Q: What does one-shot HSE06 on r2SCAN+rVV10 orbitals and geometries give for an m-HfO₂ (-111) slab in vacuum (P21/c, 6 cation layers) (bare, doped with 1 Ce for Hf per 44 Å² cell, dopants in the outermost cation layer) (remark: not checked against measurements; the k-mesh can miss a band edge)?
A: The ionisation energy I for the face near the dopant sites is 7.10 eV, the far-side ionization potential (IP) is 7.60 eV, the electron affinity χ on the dopant side is 2.26 eV, the far-side electron affinity is 2.76 eV and the theoretical energy gap (counting any surface states) is 4.84 eV.

Q: What does GGA-PBEsol give for the band of the O-H stretch of hydrogen-bonded OH bonded to Si (the higher in wavenumber of 2 such; one mode per cell) at the reacting site before the step O-SiHCl2* + H2O → O-SiHCl(OH)* + HCl (earlier: SiHCl3 binds at O-H and loses Cl as HCl) on amorphous SiO₂ with 4.1 OH/nm² (in-plane cell area of 1.5 nm²) (remark: not checked against measurements; one small patch, and a learned potential made the glass; rough, from few k-points)?
A: The IR intensity per cell summed over both in-plane directions is 820 km/mol.

Q: What does r2SCAN+rVV10 give for a surface O atom (bonded to H, Ga and In; donating an H bond to O; 0.3 Å below the adsorbate-free surface's top heavy atom) beside reacted HBr (split into Br (on Zn) and H (on O)) on InGaZnO₄ (amorphous, bare surface) (0.86 nm⁻² coverage) (remark: one small patch, and a learned potential made the glass; other products may be lower)?
A: The bond length d(O-H) is 0.98 Å, the bond length d(O-Ga) is 1.90 Å, the bond length d(O-In) is 2.13 Å and the H-to-acceptor separation in the H bond donated to oxygen is 2.00 Å.

Q: What does binary-encounter-Bethe (BEB) theory on Hartree-Fock orbitals with an ωB97M-V threshold give for gaseous IrH(PF3)4 (name: hydridotetrakis(trifluorophosphine)iridium) (remark: not checked against measurements; Hartree-Fock's electronic state may differ from DFT's)?
A: The σ_max (total electron-impact ionization) is 24.2 Å² and the electron energy at the ionization cross section maximum is 110 eV.

Task: estimate the LAK on r2SCAN geometries result for an O atom (bonded to 3 Ga; 2.76 Å from the defect) at an O vacancy holding one H (charge +1; as H on metal; the missing O was bonded to 1 In and 2 Ga; nearest metals Ga at 1.7 Å, Ga at 1.9 Å, In at 2.2 Å, Ga at 3.4 Å and In at 3.4 Å) in amorphous In-Ga-Zn oxide (In:Ga:Zn = 1:4:1) (remark: such values missed their lab check; a learned potential made the glass).
Answer: ¹⁷O C_Q 5.41 MHz

Task: estimate the GGA-PBEsol result for the band of the O-H stretch of OH bonded to two Al (the highest in wavenumber of 3 such; one mode per cell) on amorphous Al2O3 with 7.2 OH per nm² (1.1 nm² cell) (remark: such values missed their lab check in r2SCAN+rVV10; one small patch, and a learned potential made the glass).
Answer: harmonic frequency 3770 cm⁻¹

Task: estimate the r2SCAN meta-GGA result for platinum on an aluminum site at an antiphase domain boundary lying on (110) in RhAl (space group Pm-3m) (R = 1/2[1-11], after in-plane sliding away from the ideal structure) (remark: not checked against measurements; the reference site may not be converged).
Answer: E_seg at the site nearest the fault plane, negative for binding -0.256 eV

Q: What does GGA-PBEsol give for the band of the Sn-H stretch of SnH3 bonded to Si (the lower in wavenumber of 2 such; one mode per cell) at the reacting site after the step SnH4(g) → SnH3* + H* (at the two atoms of one dimer (bare Si and bare Si)) on bare Si(001) slab with the (2×1) reconstruction (in-plane cell area of 2.4 nm²) (remark: the product may have lower forms)?
A: The average bond length for the stretching mode is 1.724 Å.